DFT results

one-shot HSE06 on r2SCAN+rVV10 orbitals and geometries predicts that an M-phase (P21/c) Hf0.5Zr0.5O2 (001) film with 6 layers of metal ions and vacuum on both sides (Hf and Zr in alternate planes, 2×1 cell, bare, doped with 1 Ta for Hf and 1 N for O per 53 Å² cell, dopants in the second cation layer at the face with the lower vacuum level before doping) (remark: the same calculation in r2SCAN+rVV10 missed its lab check) has a segregation energy relative to the film centre, negative if favourable of -0.085 eV per Ta.
LDA on r2SCAN+rVV10 geometries predicts that an M-phase (P21/c) HfO2 (001) film with 6 layers of metal ions and vacuum on both sides (2×1 cell, bare faces, 1 tantalum in place of hafnium and 1 nitrogen in place of oxygen per 53 Å² cell, dopants in the first cation layer from the surface) (remark: the same calculation in r2SCAN+rVV10 missed its lab check) has a segregation energy relative to the film centre, negative if favourable of -0.643 eV per Ta.
LDA on r2SCAN+rVV10 geometries predicts that a free-standing (001) film of 6 cation layers cut from monoclinic (P21/c) ZrO2 (2×1 cell, bare, doped with 1 Ta for Zr and 1 N for O per 54 Å² cell, dopants in the second cation layer) (remark: the same calculation in r2SCAN+rVV10 missed its lab check) has a segregation energy relative to the film centre, negative if favourable of -0.031 eV per Ta.